Calculated properties

PtIn4Ga (space group No. 123) by r2SCAN → compression modulus 69 GPa
ZrNb3C3 (space group No. 160) by MACE-MPA-0 (machine-learned potential) (remark: doubtful: the cell is unstable against strain in DFT) → compression modulus 231 GPa
Bi3AsSe2 (space group No. 15) by PET-OMat-S (machine-learned potential) (remark: doubtful: it relaxed to a cell whose proportions differ from the given one's by over 8%) → compression modulus 48 GPa
GeAsSe (space group C2/m) by PET-OMAD-S+D3(BJ) (machine-learned potential) → compression modulus 38 GPa
CoCu3Al4 (space group No. 123) by PBEsol → compression modulus 143 GPa
Ba8Cu5AuZn2 (space group No. 42) by PET-OMAD-S (machine-learned potential) (remark: doubtful: it relaxed to a cell whose proportions differ from the given one's by over 8%) → compression modulus 22 GPa
arsenic monoxide (AsO) (space group No. 2) by rVV10 → compression modulus 40 GPa
TiCu2Al4 (space group No. 160) by PET-OMAD-S (machine-learned potential) → compression modulus 100 GPa
TiNb2B2 (space group No. 127) by MACE-MPA-0 (machine-learned potential) → compression modulus 253 GPa
FrAlPo2 (space group No. 15) by PET-MAD-S 1.6 (machine-learned potential) (remark: doubtful: it relaxed to a cell whose proportions differ from the given one's by over 8%) → compression modulus 9 GPa
PdPt2Zn2O8 (space group No. 5) by MACE-MPA-0 (machine-learned potential) → compression modulus 122 GPa
Mg3CuAl3Ge2 (space group No. 189) by PBEsol → compression modulus 74 GPa
Mg3RhPt2 (space group P-3m1) by PBEsol → compression modulus 134 GPa
LiCd2GaTe4 (space group No. 121) by PBEsol → compression modulus 35 GPa
Pd5Au (space group No. 12) by PBEsol → compression modulus 200 GPa
LuCuO3 (space group No. 62) by PBEsol → compression modulus 148 GPa
Mg3Zr4 (space group I4/mmm) by EAM (force field) → compression modulus 80 GPa
W2Ni3IrCo2 (space group No. 6) by r2SCAN → compression modulus 297 GPa
Na2AgTl3S6 (space group No. 12) by r2SCAN → compression modulus 49 GPa
Li4BaSrO4 (space group C2/m) by rigid-ion Morse (force field) → compression modulus 74 GPa
Mg3Sc4Al (space group No. 123) by PET-MAD-S 1.6 (machine-learned potential) → compression modulus 55 GPa
Mn2TiSe4 (space group Cm) by PET-OMat-S (machine-learned potential) → compression modulus 36 GPa
GdPt2Ge2 (space group No. 129) by PBEsol → compression modulus 144 GPa
Zr5Fe4Co (space group No. 123) by MACE-MPA-0 (machine-learned potential) → compression modulus 129 GPa
CaHgI2 (space group No. 166) by PET-OMat-S (machine-learned potential) → compression modulus 4 GPa
MnNi6Sb (space group P-6m2) by SevenNet-l3i5 (machine-learned potential) (remark: not the ground state) → compression modulus 178 GPa
Fe6Co5Ni (space group No. 164) by PBEsol → compression modulus 213 GPa
ordered Hf0.5Zr0.5Ag (space group No. 99) by PBEsol → compression modulus 127 GPa
Ag2HgGeS3Se (space group No. 8) by PBEsol → compression modulus 58 GPa
MgAl2Se2S2 (space group No. 5) by r2SCAN → compression modulus 45 GPa
CsRbPdH4 (space group P-4n2) by BLYP → compression modulus 11 GPa
PtNiS4 (space group No. 2) by r2SCAN+D3(BJ) → compression modulus 51 GPa